First-principles data

vanadium oxytrifluoride (VOF₃) (Pc) by r2SCAN+rVV10 → Pugh's ductility index (B/G) 1.53, speed of sound (longitudinal) 3.54 km s⁻¹, v_t 2.09 km s⁻¹, average speed of sound 2.32 km s⁻¹, θ_D 300 K, lower limit of lattice thermal conductivity 0.81 W/(m·K)
silver iron chromium oxide AgFeCr₂O₈ (P-3m1) by r2SCAN+U → valence-band hole effective mass within the ab plane 13 mₑ, hole effective mass along [001] 12 mₑ
actinium thorium phosphide Ac₄ThP₅ (I4/m) by r2SCAN+rVV10 → calculated energy gap including spin-orbit interaction 0.00 eV
scandium zirconium silver nitride Sc₂ZrAgN (P4/mmm) by DFT (r2SCAN) → mean atomic volume 17.4 Å3/atom
Ag2TiO3 (C2/c) by r2SCAN + SOC → valence-band spin splitting 0.00 meV, valence-band spin-splitting coefficient α 0.00 eV Å, CB spin splitting 0.00 meV, k-linear conduction-band spin-splitting coefficient 0.00 eV Å
P3N3Cl3F3 (Cmc21) by r2SCAN+rVV10 → Pugh's ductility index (B/G) 1.59, speed of sound (longitudinal) 3.01 km s⁻¹, v_t 1.76 km s⁻¹, average speed of sound 1.95 km s⁻¹, θ_D 222 K, lower limit of lattice thermal conductivity 0.53 W/(m·K)
Ca3Cu4Si4 (Immm) by DFT (r2SCAN) → ε′(633 nm) -3.8, Im(ε) at 633 nm 9.1
Y4CoNi3 (Pmm2) by DFT (r2SCAN) → 4d-projected electron count per Y site in the occupied bands 2.1, band center ε_4d − E_F of occupied Y states -1.95 eV, 3d-projected electron count per Co site in the occupied bands 7.8, band center ε_3d − E_F of occupied Co states -2.15 eV, 3d-projected electron count per Ni site in the occupied bands 8.9, band center ε_3d − E_F of occupied Ni states -1.92 eV